## orthorhombic Ga2MnTi (Pmmm, #47), (1 1 0) facet, slab thickness = 8.8 Å
PBEsol results
computed band gap: 0.00 eV

## cubic perovskite CdCsF3, Vac_Cd^{×} defect, periodic cell with 35 atoms
PBE results
average outward movement of the atoms coordinating the defect site: 0.283 Å
max. displacement of host atoms: 0.286 Å

## tetragonal HfTiCN (P4mm, #99), Zr_Hf defect (next to 4 C and 2 N), 25% Zr doping
r2SCAN results
a-axis lattice constant: 3.158 Å
c lattice constant: 8.901 Å
doped-site bond distance d_avg, averaged over the 6 nearest neighbours: 2.256 Å
relative change in volume per atom: 0.713 %

## orthorhombic CuLa2O4 (Fmmm, #69)
WC results
density of states within about 0.4 eV of the Fermi energy: 0.180 states/eV per atom

## orthorhombic ZnHgCdSe3 (Imm2, #44), Vac_Hg^{×} defect, periodic cell with 30 atoms
r2SCAN+rVV10 results
remark: doubtful: the moment doesn't fit the electron count, so bands are partly filled on this k-mesh
M_tot per cell: 1.249 μB
largest on-site spin moment: 0.133 μB

## CsTiF3 (Pm-3m), neutral Ti vacancy, 40-atom cell, from the pure elements
vdW-DF-cx results
remark: doubtful: it includes the strain energy of another functional's geometry
energy of formation: -2.21 eV

## GeSi5N8 (I-4), neutral N vacancy (next to 1 Ge and 2 Si), 28-atom cell
PBE results
M_tot per cell: 0.999 μB
largest on-site spin moment: 0.163 μB

## orthorhombic HInO2 (Pmn2_1, #31), (1 0 0) facet, slab thickness = 9.9 Å
revPBE results
electron affinity χ: 4.47 eV

## KMgAs (P63mc), (11-20) surface, 6.7 Å film
PBEsol results
electron affinity χ: 3.05 eV

## NaPd3O4 (Pm-3n), neutral Pd-on-Na antisite, 32-atom cell, from the pure elements
r2SCAN results
energy of formation: 4.64 eV

## rhombohedral RuTiO3 (R3c, #161)
MACE-MPA-0 (machine-learned potential) results
V/N: 10.4 Å^3/atom

## orthorhombic TiGeSi (F222, #22), (1 1 0) facet, slab thickness = 8.4 Å
PBEsol results
electron work function: 4.07 eV

## LaPd2Al2 (P4/nmm), (100) surface, 6.6 Å film
PBEsol results
density of states within about 0.2 eV of the Fermi energy: 0.704 states/eV per atom

## GeSiN2O (Cm), Al substituting for Si, 16.7% Al
PBEsol results
M_tot per cell: 0.979 μB
largest on-site spin moment: 0.083 μB

## tetragonal Co2CeSi2 (I4/mmm, #139), (1 0 0) facet, slab thickness = 3.9 Å
PBEsol results
electron work function: 3.98 eV

## rutile VO2
PBE results
density of states within about 0.4 eV of the Fermi energy: 0.731 states/eV per atom